HSE06@PBE predicts that the (11-20) surface of GeSi3 in R3m (11.6 Å film, hydrogen-capped) has a computed direct band gap of 1.553 eV. PBEsol gives Mg5ZnO6 in C2/m a computed direct band gap of 3.787 eV.